{"compound": "Li6TlPb3", "space_group": "P21/m", "method": "r2SCAN", "rms group velocity of electrons at the Fermi energy [10⁵ m/s]": 6.55, "plasma frequency along the a axis [eV]": 3.48, "plasma frequency along the b axis [eV]": 3.94, "c-axis plasma energy ħω_p [eV]": 3.13}
{"compound": "Sc2NiS", "space_group": "Cmcm", "method": "r2SCAN", "rms group velocity of electrons at the Fermi energy [10⁵ m/s]": 3.05, "plasma frequency along the a axis [eV]": 3.73, "plasma frequency along the b axis [eV]": 1.54, "c-axis plasma energy ħω_p [eV]": 4.01}
{"compound": "Zr3NbC4", "space_group": "Pm-3m", "method": "r2SCAN", "rms group velocity of electrons at the Fermi energy [10⁵ m/s]": 7.30, "plasma frequency along the a axis [eV]": 4.85, "plasma frequency along the b axis [eV]": 4.85, "c-axis plasma energy ħω_p [eV]": 4.85}
{"compound": "A15 Ti3Ir", "method": "r2SCAN", "rms group velocity of electrons at the Fermi energy [10⁵ m/s]": 2.59, "plasma frequency along the a axis [eV]": 3.23, "plasma frequency along the b axis [eV]": 3.23, "c-axis plasma energy ħω_p [eV]": 3.23}
{"compound": "VIrBe4", "space_group": "F-43m", "method": "r2SCAN", "rms group velocity of electrons at the Fermi energy [10⁵ m/s]": 3.10, "plasma frequency along the a axis [eV]": 3.56, "plasma frequency along the b axis [eV]": 3.56, "c-axis plasma energy ħω_p [eV]": 3.56}
{"compound": "Ti2NbPd", "space_group": "Fm-3m", "method": "r2SCAN", "rms group velocity of electrons at the Fermi energy [10⁵ m/s]": 3.37, "plasma frequency along the a axis [eV]": 4.41, "plasma frequency along the b axis [eV]": 4.41, "c-axis plasma energy ħω_p [eV]": 4.41}
{"compound": "AuPb3", "space_group": "Pm-3m", "method": "r2SCAN", "rms group velocity of electrons at the Fermi energy [10⁵ m/s]": 9.77}
{"compound": "SrPtZn4", "space_group": "P-6m2", "method": "r2SCAN", "rms group velocity of electrons at the Fermi energy [10⁵ m/s]": 6.58, "plasma frequency along the a axis [eV]": 4.75, "plasma frequency along the b axis [eV]": 4.75, "c-axis plasma energy ħω_p [eV]": 6.96}
{"compound": "A15 Nb3Ga", "method": "r2SCAN", "rms group velocity of electrons at the Fermi energy [10⁵ m/s]": 2.97, "plasma frequency along the a axis [eV]": 4.58, "plasma frequency along the b axis [eV]": 4.58, "c-axis plasma energy ħω_p [eV]": 4.58}
{"compound": "YAu8Al4", "space_group": "I4/mmm", "method": "r2SCAN", "rms group velocity of electrons at the Fermi energy [10⁵ m/s]": 7.00, "plasma frequency along the a axis [eV]": 4.62, "plasma frequency along the b axis [eV]": 4.62, "c-axis plasma energy ħω_p [eV]": 5.92}
{"compound": "Li2BaPt", "space_group": "R3m", "method": "r2SCAN", "rms group velocity of electrons at the Fermi energy [10⁵ m/s]": 3.95, "plasma frequency along the a axis [eV]": 2.07, "plasma frequency along the b axis [eV]": 2.07, "c-axis plasma energy ħω_p [eV]": 2.03}
{"compound": "Mo2IrB2", "space_group": "Pnnm", "method": "r2SCAN", "rms group velocity of electrons at the Fermi energy [10⁵ m/s]": 3.25, "plasma frequency along the a axis [eV]": 2.80, "plasma frequency along the b axis [eV]": 4.10, "c-axis plasma energy ħω_p [eV]": 3.20}